Calculated properties

crystal & symmetry & system & theory & remark & result \\
\hline
a-In-Zn-O (cation ratio In:Zn = 1:1) & - & Zn atom (bonded to 4 O; 3.48 Å from the defect) at an O vacancy (charge 0; the missing O was bonded to 1 In and 2 Zn; nearest metals Zn at 1.4 Å, Zn at 1.7 Å, In at 1.9 Å, Zn at 3.4 Å and Zn at 3.5 Å) & LAK on r²SCAN geometries & such values missed their lab check; a learned potential made the glass & quadrupole coupling C_Q of ⁶⁷Zn 21.7 MHz \\
interstitial oxygen just below the silicon-terminated (112) surface of tetragonal MoSi₂ & - & 9.7 O/nm² adlayer (8 per cell), weakest-bound atom placed in its most stable position at most 2.15 Å beneath the surface, all others adsorbed & rev-vdW-DF2 & the layer reconstructs the surface, and other reconstructions may be lower; a whole plane shifted sideways, so it may depend on the slab's size; metastable, as a structure with a displaced host atom lies over 1 eV lower & height of O above the clean surface's top atoms -0.08 Å; distance from O to the nearest Si 1.67 Å; distance from O to the nearest Mo 2.17 Å; distance from O to the nearest other O of the layer 2.55 Å; Bader charge of O -1.56 e \\
Ir(111) with no preadsorbed species & - & band of the wag of SiH2 bonded to three Ir (mixed with the in-plane vibration of H bonded to three Ir; one mode per cell) at the reacting site before the step SiH3* → SiH2* + H* (earlier: SiH4 dissociates at its bond to H), cell area 1.0 nm² & r²SCAN+rVV10 & one H had left the Si atom beforehand, which the equation doesn't show & share of the named motion in the band 76 % \\
reaction Cu(Me-amd)* + H* → Cu* + HMe-amd* on Al/Cu-terminated θ-CuAl2(101) & - & HMe-amd: N,N'-dimethylacetamidine, Me-amd: N,N'-dimethylacetamidinate & harmonic transition-state theory on optB88-vdW//rev-vdW-DF2 & the same calculation in rev-vdW-DF2 missed its lab check on barriers & log10 of the forward rate constant in s⁻¹ (200 °C, per site at unit coverages) -1.2; log10 of the forward rate constant in s⁻¹ (300 °C, per site at unit coverages) 1.3; log10 of the forward rate constant in s⁻¹ (400 °C, per site at unit coverages) 3.0; log10 of the backward rate constant in s⁻¹ (300 °C, per site at unit coverages) 6.8 \\
Pt on Si's site near the interface of pseudomorphic Si0.75Ge0.25 on Si(001) & - & 2.1 Å from interface 1 on the Si₀.₇₅Ge₀.₂₅ side, site with 4 Si neighbors & HSE & one site in one model; one charge is only metastable & transition level above valence band of Si0.75Ge0.25 (+2/+1) -0.19 eV; transition level below conduction band of Si0.75Ge0.25 (+2/+1) 1.10 eV; transition level above valence band of Si (+2/+1) 0.07 eV; transition level below conduction band of Si (+2/+1) 1.05 eV; transition level above valence band of Si0.75Ge0.25 (+1/0) -0.01 eV; transition level below conduction band of Si0.75Ge0.25 (+1/0) 0.92 eV \\
H-Ge(100)(2×1) with one Ge-H bond on each dimer atom & - & recoil ejection of H from the surface, topmost H, bonded to 1 surface Ge atom, initial velocity along the outward normal, 1.28 nm² supercell, T = 0 K & RPBE on r²SCAN geometries & the same calculation in r2SCAN missed its lab check on differences between elements' cohesive energies & frozen-atom removal energy (to take neutral H far away with every atom frozen) 2.95 eV \\
bare (111)-oriented aluminum surface & - & C atom (in C5H7O2; bonded to H and 2 C) of the adsorbed product of the step Cu(acac)2 → Cu(acac)* + acac*, adsorbate coverage of 0.91 per nm² & PBEsol ΔSCF on r²SCAN+rVV10 geometries & its lab check passed, but had no case like this; the product may have lower forms & core-level C 1s binding energy (from the Fermi level, calibrated to one measured line) 284.37 eV \\
(0001)-oriented β-Si₃N₄ with 6.0 NH₂ and 6.0 NH surface species per nm² & - & band of the scissor of NH2 bonded to Si (one mode per cell) at the reacting site after the step N-H* + HfCl4 → N-HfCl3* + HCl, cell area 1.5 nm² & r²SCAN+rVV10 & such values missed their lab check in r2SCAN+rVV10; the product may have lower forms & harmonic wavenumber 1555 cm-1; harmonic wavenumber with D in place of H 1171 cm-1 \\
wurtzite AlN & #186 & nearest-neighbor Mg_Al–V_N pair, charge -1, spin 1/2, about Cs symmetry, nucleus: Mg with 3 N at 2.03 to 2.07 Å, part of the defect, 3.0 Å from the atom with the most spin & HSE & the isotropic part lacks core polarization & isotropic ²⁵Mg hyperfine coupling a 0.52 MHz; axial ²⁵Mg hyperfine coupling b (A∥ = a + 2b) -0.76 MHz \\
W(110)-(2×1) with 0.5 ML of O in threefold hollow sites & - & surface W atom (bonded to O and 10 W, and to Cl of the adsorbate; 1.2 Å below the adsorbate-free surface's top heavy atom; one of 3 alike) beside reacted HfCl4 (split into Cl3Hf (on O and W) and Cl (on W)), adsorbate coverage of 0.88 per nm² & r²SCAN ΔSCF on r²SCAN+rVV10 geometries & its lab check passed, but had no case like this; other products may be lower & core-level W 4f7/2 binding energy (from the Fermi level, calibrated to one measured line) 31.61 eV; core-level W 4f7/2 binding-energy shift (relative to the substrate's own line) 0.22 eV; initial-state part of the W 4f7/2 shift (relative to the substrate's own line) 0.39 eV; final-state (screening) part of the W 4f7/2 shift (relative to the substrate's own line) -0.17 eV \\
β-Ga₂O₃ & #12 & nearest-neighbor Al_Ga–Mg_Ga pair, charge 0, spin 1/2, on the Ga site with 6 O at a mean 2.00 Å and the Ga site with 6 O at a mean 2.00 Å, about C1 symmetry, nucleus: Mg with 6 O at 1.97 to 2.17 Å, part of the defect, 2.17 Å from the atom with the most spin & PBEsol on HSE06 geometries & the isotropic part lacks core polarization & isotropic ²⁵Mg hyperfine coupling a 1.76 MHz; axial ²⁵Mg hyperfine coupling b (A∥ = a + 2b) -0.12 MHz \\
Si(110) with a single hydrogen atom chemisorbed on each first-layer silicon atom & - & etch step (*Si)(*SiH)SiF2 + HF(g) + HF(g) → (*Si)SiF3 + *SiH2 + HF(g) (HF breaking the Si-Si chain bond, with a second HF as the proton's relay; once the site has reacted with 1 HF), 1.25 nm² surface cell & HSE06-D3(BJ)//r²SCAN+rVV10 & r2SCAN+rVV10 missed its lab check on barriers; a lower path may exist; other bonds change too & activation barrier (from the adsorbed state) 1.84 eV; transition-state energy (relative to the separated reactants) 1.22 eV; reverse barrier (from the adsorbed products) 2.04 eV \\
chlorinated m-HfO₂(1̄11) with 2.3 terminal Cl per nm² plus 6.9 bridging Cl per nm² & - & O atom (bonded to H and C, and to Hf of the surface; donating an H bond to Cl) of intact adsorbed MeOH, adsorbate coverage of 0.76 per nm² & r²SCAN on r²SCAN+rVV10 geometries & - & Bader charge of O (ground state) -1.25 e; Bader charge of O (with the core hole, counting its charge) -0.79 e; adsorbate's gain of Bader electrons with the core hole (which overstates the charge transfer) 0.20 \\
clean (101̄0)-oriented ruthenium surface & - & recoil ejection of Ru from the surface, Ru given 8.884 eV along the outward surface normal, 10 Ru-Ru bonds to the rest of the surface, Δz = 0.68 Å below the highest atom, 0.92 nm² cell, 0 K, single run & r²SCAN molecular dynamics & - & magnetic moment within the Ru's atomic spheres (at 14.19 fs) 0.80 μB; magnetic moment within the Ru's atomic spheres (at 26.07 fs) 1.92 μB; magnetic moment within the Ru's atomic spheres (at 40.78 fs) 2.22 μB; magnetic moment within the Ru's atomic spheres (at 53.41 fs) 2.50 μB; magnetic moment within the Ru's atomic spheres (at 69.92 fs) 2.78 μB; magnetic moment within the Ru's atomic spheres (at 89.43 fs) 2.91 μB \\
a-Ga-Zn-O (cation ratio Ga:Zn = 1:2) & - & O atom (bonded to 1 Ga and 3 Zn; to 2 Ga and 2 Zn without the defect; 1.87 Å from the defect) at an O vacancy (charge +2; the missing O was bonded to 4 Zn; nearest metals Zn at 1.9 Å, Zn at 2.1 Å, Zn at 2.4 Å, Zn at 3.0 Å and Zn at 3.3 Å) & r²SCAN & not checked against measurements; a learned potential made the glass; without the cell's charged background, about 0.2 eV higher per unit of positive charge; with the core hole its sign may differ & initial-state O 1s binding-energy shift (relative to its element's mean in the defect-free film) 0.40 eV; initial-state O 1s binding-energy shift (relative to the same atom without the defect) 0.38 eV \\
gas-phase oxidative addition of HBr to RhCl(CO)₂ to form RhHBrCl(CO)₂ & - & - & ωB97X-D3(BJ) & - & Hirshfeld charge on the Rh in the product 0.32 e \\
the gas-phase reaction Hf(MeCp)2(CH3)2 + SiF(OH)(OSiH3)2 → Hf(OSiF(OSiH3)2)(MeCp)2(CH3) + CH4 & - & second reactant: a molecular model of a silanol beside a fluoride; surface modeled: silica & ωB97X-D3(BJ) & - & reaction entropy at 298 K and 1 bar -74.6 J/(mol K); zero-point contribution to the reaction enthalpy 3.1 kJ/mol \\
regular Si-Si bond near the SiO₂/strained-Si₀.₇₅Ge₀.₂₅(001) interface (lattice-matched in plane to Si) & - & 1.5 Å into the Si0.75Ge0.25 from interface 1, total charge +1, reaction: Si-H-Si → Si-Si + H on a nearby anion & HSE & one path at one site in one model; not checked against measurements & forward barrier 1.88 eV; reverse barrier 1.63 eV; reaction energy (final less initial state) 0.25 eV \\
gas-phase abstraction MoHCp(CO)3 + CH3 → MoCp(CO)3 + CH4 & - & - & transition-state theory with Eckart tunneling on ωB97M-V//ωB97X-D3(BJ) & not checked against measurements; overstated, as the saddle lies below the reactants & log10 of the rate constant in cm³ molecule⁻¹ s⁻¹ (100 °C, high-pressure limit) -12.9; log10 of the rate constant in cm³ molecule⁻¹ s⁻¹ (200 °C, high-pressure limit) -12.8; log10 of the rate constant in cm³ molecule⁻¹ s⁻¹ (300 °C, high-pressure limit) -12.7; log10 of the rate constant in cm³ molecule⁻¹ s⁻¹ (400 °C, high-pressure limit) -12.6 \\
Si-C hydrolysis step in acidic wet etching of low-k OSG (modeled by the Si(OH)₃-CH₃ cluster) with aqueous H₃O⁺ & - & 1 further explicit water, etchant at 1 mol/L, dissociative path & B3LYP-D4/C-PCM & this method missed its lab check; with so few waters the barrier may be far off & Gibbs energy rise at 25 °C (between the two points that set ωB97M-V's barrier) 158.9 kJ/mol \\
sapphire (Al₂O₃) & - & nearest-neighbor Cl_O–La_Al pair, charge +1, atom: O with 4 Al at 1.89 to 2.13 Å and 1 La at 2.68 Å, 2.7 Å from the defect & r²SCAN ΔSCF & such values missed their lab check & core-level O 1s binding-energy shift (relative to the perfect crystal) 0.38 eV; initial-state part of the O 1s shift (relative to the perfect crystal) 0.68 eV; final-state (screening) part of the O 1s shift (relative to the perfect crystal) -0.30 eV \\
gas-phase reaction of Rh(Me-amd)(CO) with SiH₂Cl₂ by oxidative addition to form Rh(Me-amd)(SiH₂Cl)Cl(CO) & - & Me-amd: N,N'-dimethylacetamidinate & collision theory for hard spheres 5 Å across & not checked against measurements; no saddle was found, and the real rate may be far lower; may be far slower at low pressure & log10 of an upper bound on the rate constant in cm³ molecule⁻¹ s⁻¹ (100 °C, high-pressure limit) -9.6; log10 of an upper bound on the rate constant in cm³ molecule⁻¹ s⁻¹ (200 °C, high-pressure limit) -9.5; log10 of an upper bound on the rate constant in cm³ molecule⁻¹ s⁻¹ (300 °C, high-pressure limit) -9.5; log10 of an upper bound on the rate constant in cm³ molecule⁻¹ s⁻¹ (400 °C, high-pressure limit) -9.4 \\
OOH on CO-precovered Rh(111) (9.9 CO/nm²) & - & surface cell area 1.01 nm² & RPBE//rev-vdW-DF2 & the same calculation in rev-vdW-DF2 missed its lab check on clean surfaces; an adsorbed state may be short-lived; a bond is so stretched that an adsorbate may be little more than its pieces; includes a transfer of charge that depends on the cell, and is probably overstated & change in adsorption energy from the clean surface (positive if weaker) 0.81 eV \\
a-Ga-Zn-O (cation ratio Ga:Zn = 2:1) & - & H atom (of a hydroxyl; nearest O at 0.973 and 2.07 Å; its O has Ga at 1.88 Å (which has 4 O), Ga at 1.93 Å (5 O)) at interstitial H (charge +1; as a hydroxyl; nearest metals Ga at 2.5 Å, Ga at 2.6 Å, Ga at 2.7 Å, Zn at 2.9 Å and Ga at 2.9 Å) & HSE06 on r²SCAN geometries & such values missed their lab check, which had only other elements; a learned potential made the glass; includes a lasting rearrangement of the glass & quadrupole coupling C_Q of ²H 0.270 MHz; field-gradient asymmetry η 0.08 \\
a single Mg adatom on bare rutile TiO2(110) & - & unreacted with the surface & HSE06+D3(BJ)//r²SCAN+rVV10 & the same calculation in r2SCAN+rVV10 missed its lab check; the program warned about an electronic state; depends on the slab's thickness & binding energy against the free atom (positive if bound) 1.80 eV \\
lone Re adatom on a suspended h-BN sheet, one layer thick, with a tetravacancy of one N and its three neighbours, its 6 edge atoms each saturated with one H & - & at the highest point of the minimum-energy path through the sheet & r²SCAN+rVV10 & - & distance from the sheet's mid-plane 1.27 Å; Bader charge of Re 0.17 e; Hirshfeld moment of Re 2.75 μB; net spin moment 3 μB; shortest Re-N distance 2.10 Å; shortest Re-B distance 2.23 Å \\
reaction MoCp(CO)2(NO)* → Mo(cyclo[CCHCHCHCH])(CO)2(NO)* + H* on Mo(110) precovered with 6.8 O per nm² & - & surface cell area 1.75 nm² & rev-vdW-DF2 & this method missed its lab check on clean surfaces' barriers; an adsorbed state may be short-lived; the barrier may be too high, as the path starts above the reactants' lowest state & activation barrier from the adsorbed reactant 1.84 eV \\
the reactant complex of the gas-phase abstraction Al(CH3CH(CH3)O)(CH3)2 + Br → Al(CH3CH(CH2)O)(CH3)2 + HBr & - & doublet & ωB97X-D3(BJ) & - & C-H distance (bond that the reaction breaks) 1.10 Å; C-H Mayer bond order (bond that the reaction breaks) 0.97; Br-H distance (bond that the reaction forms) 3.51 Å; Br-H Mayer bond order (bond that the reaction forms) 0.00 \\
monoclinic ZrO2 & P21/c & Cd on Zr's site, charge -1, spin 1/2, about C1 symmetry, nucleus: O with 3 Zr at 2.14 to 2.24 Å and 1 Cd at 2.34 Å, 2.68 Å from the atom with the most spin & HSE & this charge is never the stable one & isotropic ¹⁷O hyperfine coupling a -4.80 MHz; axial ¹⁷O hyperfine coupling b (A∥ = a + 2b) -5.53 MHz; quadrupole coupling eQVzz/h of ¹⁷O -0.85 MHz; field-gradient asymmetry η 0.39; net spin on the atom (in its Voronoi cell) 0.030 electrons; net s spin on the atom (in its PAW sphere) 0.001 electrons \\
an adlayer of atomic N on Si/Ti-terminated Ti5Si3(0001) & - & 1.44 nm² cell & rev-vdW-DF2 & the surface itself rearranges; a forced packing, past saturation; the program warned about an electronic state & work function (20.1 per nm²) 6.34 eV; mean Bader charge per adsorbate (20.1 per nm²) -1.79 e \\
a Ga dangling bond (backed by three As) near the interface of HfO2 on GaAs(110) & - & 1.0 Å into the GaAs from interface 2, the lower (110) face of GaAs against HfO2, total charge 0, reaction: Ga• + H2O → Ga-OH + H & LC-ωPBE + transition-state theory with a kT/h prefactor & one path at one site in one model; the dangling bond's spin starts on another atom; the released atom ends up bonded, not free; the reactants have a lower arrangement; not checked against measurements & log10 of the zero-point-corrected forward rate per second (at 125 °C) 8.3; log10 of the zero-point-corrected forward rate per second (at 400 °C) 10.4 \\
Al2SbAs & P-4m2 & Pd on Al's site, an ordered alloy & DD-RSH-CAM & - & emission width at 300 K (hole capture at charge -1) 0.26 eV \\